Calculated properties

compound; method; ZPL [eV]; total Huang–Rhys factor S; Stark dipole Δμz [D]
neutral VV in zinc-blende SiC at a lattice strain of (+2, +2, +1.5)%; PBE; 1.259; 0.907; -3.35